| crystal | space group | case | method | remark | result |
|---|---|---|---|---|---|
| slab model of the antipolar orthorhombic Pbca ZrO2 (001) surface (free-standing, 5 cation layers) | - | clean slab, indexed to a 10.1 × 5.3 × 5.1 Å bulk cell | r2SCAN on r2SCAN+rVV10 geometries | not checked against measurements; it may have no barrier to the lower form; only metastable | surface energy (mean of both faces) 1.78 J/m²; energy relative to the bulk monoclinic (P21/c) phase 629.7 meV per cation; magnitude of the difference between its faces' vacuum levels 0.00 eV |
| solid Mo(iPr-guan)(NtBu)2Cl | - | molecular crystal, space group C2/c, 4 formula units per primitive cell, hypothetical packing copied from the W analogue | r2SCAN-D4//rev-vdW-DF2 | the same calculation in rev-vdW-DF2 missed its lab check on differences between like compounds | static sublimation energy (no vibrations) 118.0 kJ/mol; sublimation enthalpy at 298 K (estimated as the static energy minus 2RT) 113.1 kJ/mol; D4 dispersion part of the static sublimation energy 78.1 kJ/mol |
| O2 molecule at an interstitial site in amorphous InGaZnO with an In:Ga:Zn ratio of 1:3:6 | - | mean of void-adjacent sites | r2SCAN + transition-state theory | a learned potential made the glass; not checked against measurements; only 4 of 8 sites gave a value; it may sooner change its charge at most sites; a lower hop is often missed; one hop doesn't show how mobile it is | log10 of the lowest-barrier hop's rate per second (charge 0, O2 moves to another place, at 100 °C) -12.4; log10 of the lowest-barrier hop's rate per second (charge 0, O2 moves to another place, at 250 °C) -5.6; log10 of the lowest-barrier hop's rate per second (charge 0, O2 moves to another place, at 400 °C) -1.8 |
| 4H-carborundum | - | nearest-neighbor N_C–Be_Si pair, 4H polytype, charge 0, spin 1/2, on the hexagonal site of C and the hexagonal site of Si, about Cs symmetry, nucleus: C with 4 Si at 1.89 to 1.91 Å, 2.98 Å from the atom with the most spin, mean of 2 alike | PBEsol on HSE06 geometries | - | isotropic ¹³C hyperfine coupling a 7.36 MHz; axial ¹³C hyperfine coupling b (A∥ = a + 2b) 6.12 MHz; net spin on the atom (in its Voronoi cell) 0.056 electrons |
| amorphous 1:3:2 indium-gallium-zinc oxide | - | O atom (bonded to 2 Ga and 1 Zn; 2.77 Å from the defect) at interstitial H (charge +1; as a hydroxyl; nearest metals Ga at 2.4 Å, In at 2.6 Å, Ga at 2.7 Å, Zn at 2.9 Å and Ga at 3.2 Å) | DFT-r2SCAN | such values missed their lab check; a learned potential made the glass; the sign means little, as η is near 1 | quadrupole coupling C_Q of ¹⁷O -4.50 MHz; field-gradient asymmetry η 0.94 |
| breaking of the Al-Sb bond in a cluster model of AlSb, Al(OH)2(H2O)-SbH2, on reaction with HCl in the aqueous phase | - | 3 more waters included explicitly, 1 mol dm⁻³ etchant with its components already associated, metal first takes up the new ligand | LC-ωPBE-D3(BJ)/SMD//B3LYP-D4 | this method missed its lab check; includes the metal's uptake of water; the metal may hold too few waters | Gibbs energy of the reactant complex relative to the separated reactants (25 °C) -31.6 kJ/mol; Gibbs energy of the second transition state relative to the separated reactants (Al-Sb breaks, 25 °C) 5.9 kJ/mol; Gibbs energy of the second intermediate relative to the separated reactants (with the bond broken and a new group other than water on the metal, 25 °C) -19.9 kJ/mol; Gibbs energy of the third transition state relative to the separated reactants (H transfer, 25 °C) -11.1 kJ/mol |
| rhenium | P6_3/mmc, No. 194 | freestanding [0001]-oriented nanowire, 1 nm in diameter,, longitudinal transport at 300 K, 24 atoms per period | DFT-r2SCAN | not checked against measurements | ballistic conductance (Fermi level shifted by -0.2 eV) 11.4 G₀; ballistic conductance (Fermi level shifted by -0.1 eV) 11.5 G₀; ballistic conductance (Fermi level shifted by +0.1 eV) 13.0 G₀; ballistic conductance (Fermi level shifted by +0.2 eV) 9.47 G₀ |
| first transition state in the aqueous cleavage of the Ge-Ge bond of Ge(GeH3)3-GeH3 (a cluster model of germanium) by water (helped by H3PO4) | - | 3 further explicit waters, etchant at 1 mol/L, direct path with no adduct; at this point: Ge-O forms and Ge-Ge breaks | ωB97M-V/SMD//B3LYP-D4 | - | Ge-Ge Wiberg bond order (bond to the leaving group) 0.07; intrinsic atomic orbital charge on the central Ge 0.35 e; intrinsic atomic orbital charge on the leaving Ge -0.38 e; Ge-O Wiberg bond order (forming bond) 0.52 |